compound, symmetry, theory, effective mass of electrons [m0]
GaAgTe2O8, "C2/m, no. 12", r2SCAN, 0.37